Calculations on diethyl disulfide adsorbed on bare TiN(100) (1.16 nm² cell) with transition-state theory on rev-vdW-DF2//r²SCAN+rVV10 (remark: not checked against measurements) yield an Arrhenius E$_{des}$ for intact molecular desorption at 250 °C of 0.84 eV, a log10 of the first-order rate constant for molecular desorption in s⁻¹ at 150 °C of 7.2, a log10 of the first-order rate constant for molecular desorption in s⁻¹ at 250 °C of 9.2, a log10 of the first-order rate constant for molecular desorption in s⁻¹ at 350 °C of 10.4 and a log10 of the first-order rate constant for molecular desorption in s⁻¹ at 450 °C of 11.3.
Calculations on randomly placed interstitial H atoms in hexagonal Ru (space group P6$_3$/mmc, No. 194) (defect-to-lattice-site ratio 6.2:100) with LDA on PBEsol geometries yield an electronic density of states at the Fermi energy, N(E$_F$) of 0.85 states/(eV atom).